Calculated properties

DFT-LDA predicts that a (1 1 0)-oriented surface of ZnAgYLa in F-43m (film 15.5 angstroms in thickness) has an electron work function of 3.4 eV.
r²SCAN predicts that a (1 0 0)-oriented surface of NbAs2 in C2/m (film 8.1 angstroms in thickness) has a surface energy γ of 1.5 J m⁻².
r²SCAN predicts that the neutral Cr vacancy (V_{Cr}) in TaCr3Ag2S8 in R-3m (28-atom supercell, elemental reference states) has an E_form of 4.6 eV.
r2SCAN-L predicts that Sn4Ge4Se7S5 in P1 (remark: doubtful: it includes the strain energy of another functional's geometry) has a formation energy of -0.4 eV per atom.